Simulation summary

When the initial uptake of bis(acetylacetonato)dicarbonylruthenium after the inhibitor aniline (100 Pa; a layer with a one-molecule gap in each cell wherever it stays) on bare Ru(0001) vs. a-SiO$_2$ (4.1 OH/nm²) (precursor supplied at 10 Pa) is calculated with transition-state theory on rev-vdW-DF2//r2SCAN+rVV10 (no better than guessing on published processes) (remark: this method missed its lab check on sticking probabilities; first steps on ideal surfaces, not a film's selectivity; one patch of a glass that a learned potential made; the limits are for a further step that takes 1 s or no time; the slab has a lower form; this approach missed its lab check on selectivity; uptake on Ru(0001) may be too high; uptake on SiO2 is rough), the lower limit of log10 of the uptake-rate ratio Ru(0001)/SiO$_2$ at 150 °C is 6.8 and the upper limit of log10(R_Ru(0001)/R_SiO$_2$) for uptake at 150 °C is 12.8.